Relaxed structures from a DFT study of the gas-phase protolysis MoHCp(CO)3 + HCOOH → MoH(HCOO)(CO)3 + CpH

They can include metastable forms and fragments. Learned potentials proposed many of the starting structures.

A free molecule (4 C, 2 H, 1 Mo and 5 O atoms, singlet), relaxed in ωB97X-D3(BJ):
12
pbc="F F F"
Mo 0.106 -0.092 -0.24
C 0.077 -2.048 0.043
O 0.07 -3.18 0.212
C -1.408 -0.257 0.952
O -2.309 -0.358 1.658
C -1.379 0.28 -1.49
O -2.233 0.507 -2.217
H -0.13 -1.106 -1.56
O 0.899 1.987 -0.09
C 1.829 1.59 0.675
H 2.567 2.313 1.072
O 1.912 0.364 0.986

The reactants' complex (9 C, 8 H, 1 Mo and 5 O atoms, singlet), relaxed in ωB97X-D3(BJ):
23
pbc="F F F"
Mo -0.457 -0.885 0.155
C -2.066 0.728 -0.316
H -2.706 0.674 -1.196
C -0.817 1.408 -0.231
H -0.327 1.959 -1.033
C -0.316 1.263 1.091
H 0.627 1.672 1.448
C -1.253 0.49 1.832
H -1.171 0.227 2.886
C -2.343 0.158 0.961
H -3.241 -0.393 1.236
C -1.072 -2.125 -1.266
O -1.446 -2.802 -2.112
C -0.706 -2.528 1.259
O -0.854 -3.469 1.896
C 1.452 -1.319 0.52
O 2.56 -1.524 0.726
H 0.462 -0.832 -1.285
O 2.492 2.133 -0.171
C 2.998 1.765 -1.199
H 3.927 2.193 -1.624
O 2.529 0.799 -1.993
H 1.727 0.409 -1.584

A free molecule (4 C, 2 H, 1 Mo and 5 O atoms, singlet), relaxed in ωB97X-V:
12
pbc="F F F"
Mo 0.114 -0.083 -0.231
C 0.093 -2.044 0.054
O 0.094 -3.176 0.224
C -1.407 -0.251 0.953
O -2.312 -0.35 1.655
C -1.369 0.296 -1.489
O -2.22 0.529 -2.219
H -0.117 -1.096 -1.552
O 0.88 1.966 -0.102
C 1.808 1.57 0.665
H 2.544 2.295 1.064
O 1.891 0.345 0.978
